Simulation summary

Compound & Symmetry & Case & Method & Remark & Result \\
\hline
TiO2:Sr (rutile, 1 Sr_Ti + 1 V_O in 12 f.u.) & - & energetically preferred among sampled configurations, mechanically free, P1 structure & r²SCAN+rVV10 & not checked against measurements; the rutile cell is probably only metastable; the rutile cell is partly reconstructed; the rutile cell can't hold a distortion that may lower it & effective coordination number (ECN) of strontium 7.7; greatest distance of any Sr atom from its ideal site 1.56 Å; greatest distance of any O atom from its ideal site 0.38 Å \\
amorphous phase of In-Ga-Zn-O with 10:1:1 cation stoichiometry & - & O atom (bonded to 3 In; 3.04 Å from the defect) at an O vacancy with one H 3.1 Å away (charge -1; as H on metal; the missing O was bonded to 4 In; the metals nearest to the vacant site are In at 1.7 Å, In at 1.9 Å, In at 2.2 Å, In at 3.1 Å and In at 3.7 Å) & r²SCAN & such values missed their lab check; a learned potential made the glass; it may ionize in a larger cell; metals trap two of the electrons, and in HSE06 such forms are almost never as stable as charge +1 & ¹⁷O C_Q -4.16 MHz; electric field gradient asymmetry parameter 0.86 \\
amorphous In-Ga oxide (In:Ga = 3:1) & - & In atom (bonded to 5 O; 2.56 Å from the defect) at interstitial H (charge +1; as a hydroxyl; nearest metals In at 2.6 Å, Ga at 2.6 Å, Ga at 2.7 Å, In at 2.9 Å and In at 2.9 Å) & HSE06 on r²SCAN geometries & such values missed their lab check, which had only other elements; a learned potential made the glass & C_Q(¹¹⁵In) 187 MHz \\
rutile (titania) & - & substitutional Tc on the Ti site, M_tot = 0 μ_B at q = +3, M_tot = 1 μ_B at q = +2 & DD-r²SCAN & depends on the cell's size; such values missed their lab check & vertical emission energy for radiative capture of an electron by the defect in charge state +3 1.51 eV; Franck-Condon photoionization energy for electron release from charge +2 3.27 eV \\
the gas-phase insertion WF6 + SiHCl → W(SiHClF)F5 & - & - & PW6B95-D3(BJ)//ωB97X-D3(BJ) & the same calculation in ωB97M-V missed its lab check on transition metals' reaction enthalpies & enthalpy of reaction at 298 K -166.5 kJ/mol \\
monoclinic zirconium oxide & - & Zr self-interstitial, M_tot = 1 μ_B at q = +1, M_tot = 0 μ_B at q = 0 & DD-r²SCAN & such values missed their lab check & vertical emission energy for radiative capture of an electron by the defect in charge state +1 0.34 eV; Franck-Condon photoionization energy for electron release from charge 0 1.60 eV \\
fifth intermediate in the aqueous cleavage of the Si-O bond of Si(OSiH3)F2-OSiH3 (a cluster model of SiO2) by acid hydrolysis with H3O⁺ & - & 1 further explicit water, etchant at 1 mol/L, associative path; at this point: adduct & B3LYP-D4/C-PCM & - & Si–O distance to the leaving group 1.943 Å \\
gallium dangling bond back-bonded to three arsenic atoms near the interface of Al2O3 with the (110) surface of In0.5Ga0.5As & - & 0.8 Å into the In0.5Ga0.5As from interface 2, the lower (110) face of In0.5Ga0.5As against Al2O3, total charge +1, reaction: Ga-H + H on an anion → bare Ga + H2 & r²SCAN & one path at one site in one model; an end point may not be fully relaxed; the path dips below its start; only H's modes are counted; not checked against measurements & ΔZPE of the forward barrier for H -0.149 eV; ΔZPE of the forward barrier for D -0.106 eV; ΔE_ZPE,rev (H) -0.026 eV; ΔZPE‡_rev (D) -0.018 eV; zero-point vibrational energy (ZPVE) correction to the energy of reaction, with H -0.123 eV; zero-point energy contribution to ΔE of reaction, with deuterium -0.087 eV \\
amorphous gallium zinc oxide with an atomic Ga:Zn ratio of 2:1 & - & Zn atom (bonded to 3 O and 1 H; to 4 O without the defect; 1.90 Å from the defect) at interstitial H (charge -1; as H on metal; nearest metals Ga at 1.6 Å, Zn at 1.9 Å, Ga at 3.0 Å, Ga at 3.3 Å and Ga at 3.6 Å) & r²SCAN & such values missed their lab check; a learned potential made the glass; usually not the lowest form at this charge; includes a lasting rearrangement of the glass & ⁶⁷Zn quadrupolar coupling constant C_Q 35.4 MHz; electric field gradient asymmetry parameter 0.69 \\
isolated Al atom on a suspended pristine 1T-ZrS2 monolayer & - & - & HSE06+rVV10 on r²SCAN+rVV10 geometries & not checked against measurements; may not be converged & permeation barrier across the sheet, referenced to the lowest-energy site 2.99 eV \\
a single Na adatom on monolayer WS2 & - & - & rev-vdW-DF2 & the same calculation in r2SCAN+rVV10 missed its lab check on barriers & lowest hopping diffusion barrier 0.054 eV \\
ceria (cerium(IV) oxide) & Fm-3m & substitutional Sc on the Ce site, M_tot = 3 μ_B at q = +2, M_tot = 2 μ_B at q = +1 & DD-r²SCAN & the same atoms are lower as another defect; the host itself traps this carrier about as well & (2+/+) CTL above the VBM 0.72 eV; (2+/+) CTL below the CBM 2.88 eV \\
Σ3 (111) symmetric tilt grain boundary about the [1-10] axis in CsCl-type NiAl, with W substituting for Ni & - & 3.52 at/nm² of solute & LAK + Landauer transport & the same calculation in r2SCAN missed its lab check on pure metals' clean boundaries; may not be converged & added area-specific resistance vs. the undoped boundary 0.586 fΩ m²; RA product 1.30 fΩ m²; mean electron reflection probability 58.4 %; area-normalized Landauer conductance 0.4482 ×10¹⁵ S/m² \\
4H-silicon carbide & - & complex formed by substitutional N on the C site and a N interstitial, polytype 4H, total charge Q = +1, local symmetry Cs & RPBE at r²SCAN's lattice & - & bond length r(N–C) in the defect centre 1.388 Å; average N–Si distance over 2 Si neighbors of the defect N atom closest to Si 1.853 Å \\
gas-phase product complex Hf(N(CH3)2)3(SiH3)·SiH3N(CH3)2 from the silylation Hf(N(CH3)2)4 + Si2H6 & - & calculated as a singlet & r²SCAN-D4//ωB97X-D3(BJ) & not checked against measurements & relative enthalpy at 298 K (vs. separated reactants) 4.9 kJ/mol \\
scandium trialuminide & Pm-3m & L1₂, sheared along [110] on (001), normal and other shear stresses relaxed & GGA-PBEsol & past the first instability in r2SCAN & τ_true(γ = 24.5%) 11.8 GPa; τ_true(γ = 28%) 12.1 GPa; τ_true(γ = 31.5%) 11.9 GPa; τ_true(γ = 35%) 11.0 GPa \\